{"formula": "cubic antiperovskite Ni₃ZnN", "case": "(100) facet", "xc": "r²SCAN", "remark": "on the NiZn side of (100), next to Ni", "dissociation barrier of adsorbed H₂ (r2SCAN) [eV]": 0.18, "r2SCAN dissociative adsorption energy of H₂ (adjacent fragments) [eV]": -0.67, "r²SCAN transition state energy for dissociative chemisorption of H₂ [eV]": -0.60}